First-principles data

* tetragonal Cu3AsS4, compare: mixture: PBE against the same mixture PBE decomposition energy E_d (compound minus competing-phase mixture) 27 meV/atom
* monoclinic ReO3Br (space group Cm), compare: mixture: PBE against the same mixture PBE decomposition energy E_d (compound minus competing-phase mixture) 33 meV/atom